PBE run on (001) rock-salt TlBr surface, 13.5 Å thick layer finished: surface energy σ = 0.1 J/m^2
PBE0 run on rhombohedral ScAl3O6 (scandium aluminum oxide) [R3] (remark: doubtful: it includes the strain energy of another functional's geometry) finished: energy of mixing ΔE_mix (reference states: Sc2O3 and Al2O3, both in space group R-3c) = 46.25 meV/atom
PW91 run on orthorhombic Li-Pb compound Li7Pb2 [Cmmm], Sb replacing Pb (next to 13 Li and 1 Pb), 1/8 substitution finished: D(E) averaged from about 0.4 eV below to about 0.4 eV above EF = 0.223 states/eV per atom
PBE+D3(BJ) run on monoclinic HfZrBr8 (hafnium zirconium bromide) [P2] finished: formation energy = -1.6 eV per atom
PET-OMAD-S+D3(BJ) (machine-learned potential) run on orthorhombic InAlPAs [Pmm2] finished: shear modulus (VRH average) = 31.13 GPa, Young's modulus (Voigt–Reuss–Hill average) = 81.59 GPa, Poisson's ratio from the Hill-averaged bulk and shear moduli = 0.311, longitudinal sound speed in the polycrystalline material = 5.074 km/s, transverse acoustic velocity vT in polycrystalline form = 2.659 km/s, Debye temperature derived from elastic moduli = 309.8 K
HSE06@PBE run on (010) monoclinic Te2GeO6 surface [P21/c], 13.7 Å thick layer finished: ionization potential = 7.9 eV
AM05 run on CrFeTe2 [Imm2], (010) surface, 5.7 Å film (remark: doubtful: it includes the strain energy of another functional's geometry) finished: surface energy σ = 0.9 J/m^2
r2SCAN run on monoclinic VCo2NiSi2 (vanadium cobalt nickel silicide) [P21/m], (010) face, 3.5 Å thick layer (remark: doubtful: it includes the strain energy of another functional's geometry) finished: surface energy σ = 2.3 J/m^2